GGA-PBEsol gives Ba₈CaSe₃Te₆ [P31m] a formation enthalpy of -1.8 eV atom⁻¹.
r²SCAN+SOC predicts that intermetallic Sr₂Ca₂Pt₂Pd [R3m] has a formation enthalpy of -0.7 eV atom⁻¹.